Formula & Symmetry & System & Functional & Remark & Calculated electronic band gap [eV] \\
\hline
KNa$_{2}$Se$_{4}$V & - & (100)-cut slab, about 11 Å thick, orientation given in the ordered crystal's axes, with tellurium in place of the outermost selenium & HSE06 hybrid DFT & - & 1.50 \\
monoclinic ordered Sn$_{1.5}$Si$_{1.5}$N$_{4}$ & Pm, monoclinic & - & CAM-B3LYP & - & 6.18 \\
tetragonal As$_{2}$BaIrNi(100) surface & I$\bar{4}$m2, tetragonal & 4.0 Å slab & HSE06 hybrid DFT & - & 0.00 \\
orthorhombic CuLa$_{2}$Pd(010) surface & Amm2, orthorhombic & 3.9 Å slab & vdW-DF-cx & - & 0.00 \\
PdPtZn$_{4}$ & - & (100)-cut slab, about 8 Å thick, orientation given in the ordered crystal's axes, with cadmium in place of the outermost zinc & rVV10 & - & 0.00 \\
monoclinic MoSe$_{8}$V$_{2}$W & Cm, monoclinic & - & DFT-LDA & - & 0.00 \\
orthorhombic Al$_{4}$IrNiPt$_{2}$ & Fmm2, orthorhombic & - & vdW-DF2 & - & 0.00 \\
tetragonal CuGa$_{2}$Te$_{4}$(101) surface & I$\bar{4}$2m, tetragonal & 5.2 Å slab & vdW-DF-cx & - & 0.00 \\
orthorhombic AuO$_{3}$Ra$_{2}$(010) surface & Immm, orthorhombic & 8.9 Å slab & r2SCAN meta-GGA & - & 1.85 \\
orthorhombic Ag$_{2}$IrZn$_{8}$(010) surface & Immm, orthorhombic & 10.1 Å slab & HISS & - & 0.00 \\
hexagonal Ca$_{3}$N$_{3}$W(0001) surface & P6$_{3}$/m, hexagonal & 12.5 Å slab & DFT-LDA & - & 0.00 \\
monoclinic AuPt$_{2}$Zn$_{6}$(010) surface & C2/m, monoclinic & 7.6 Å slab & HSE06 hybrid DFT & - & 0.00 \\
YMnSiN & - & (100) film, about 7 Å thick (on the ordered crystal's own axes), with Ni for the outermost Mn & PBEsol+DMFT & - & 0.00 \\
AuLaPtSi$_{2}$ & - & (100)-cut slab, about 11 Å thick, orientation given in the ordered crystal's axes, with palladium in place of the outermost gold & HSE06 hybrid DFT & - & 0.00 \\
triclinic Os$_{2}$SSb$_{2}$Te & P$\bar{1}$, triclinic & - & HSE06 hybrid DFT & - & 1.31 \\
monoclinic PRuS(100) surface & P2$_{1}$/c, monoclinic & 5.3 Å slab & GW (G0W0@r2SCAN) & - & 0.46 \\
cubic CaF$_{6}$Ti & Fm$\bar{3}$m, cubic & - & GW (G0W0@PBEsol) & - & 9.70 \\
Hf3Mn2Ir & P4/mmm & - & r2SCAN meta-GGA & - & 0.00 \\
tetragonal AgTbTe$_{2}$ & P$\bar{4}$2$_{1}$m, tetragonal & - & HSE06 hybrid DFT & not the ground state & 1.49 \\
monoclinic ClO$_{2}$SbSr(010) surface & P2$_{1}$/m, monoclinic & 4.2 Å slab & HSEsol & - & 3.88 \\
monoclinic Au$_{6}$HfMg$_{5}$(100) surface & C2/m, monoclinic & 7.0 Å slab & DFT (PBEsol) & - & 0.00 \\
BiGaGe$_{2}$ & - & (110)-cut slab, thickness ~8 Å, Sn replacing the outermost Bi atoms & r2SCAN meta-GGA & - & 0.00 \\
orthorhombic Au$_{2}$Se$_{4}$SiSr(100) surface & I222, orthorhombic & 13.1 Å slab & r2SCAN+D4 & - & 2.02 \\
monoclinic ordered Mg$_{0.75}$Zn$_{0.25}$O(010) surface & Cm, monoclinic & 8.2 Å slab & DFT-LDA & - & 2.36 \\